yttrium niobium oxide YNb3O6 (P63/mcm, no. 193)
functional: r2SCAN, for its lowest face
surface energy: 1.72 J m⁻²
work function: 2.87 eV

calcium gallium nitride CaGaN (P4/nmm, no. 129)
functional: r2SCAN+rVV10, for its lowest face
surface energy: 0.79 J m⁻²
work function: 3.41 eV

ZrSiSe (P4/nmm)
functional: r2SCAN, for its lowest face
surface energy: 0.15 J m⁻²
work function: 4.85 eV

Ba-Zr-Al compound Ba2Zr2Al7 (P-3m1, no. 164)
functional: r2SCAN, for its lowest face
surface energy: 0.17 J m⁻²
work function: 2.32 eV

ordered Hg0.25Cd0.75 (P63/mmc, no. 194)
functional: r2SCAN+rVV10, for its lowest face
surface energy: 0.47 J m⁻²
work function: 3.94 eV

tungsten ruthenium platinum carbide W9Ru2PtC8 (P-6m2, no. 187)
functional: r2SCAN, for its lowest face
surface energy: 1.89 J m⁻²
work function: 4.78 eV

HgSe (Pmma)
functional: r2SCAN+rVV10, for its lowest face
surface energy: 0.21 J m⁻²
E_vac − E_VBM for this surface: 5.32 eV

hafnium tantalum carbide HfTa2C2 (R-3m, no. 166)
functional: r2SCAN, for its lowest face
surface energy: 2.30 J m⁻²
work function: 4.12 eV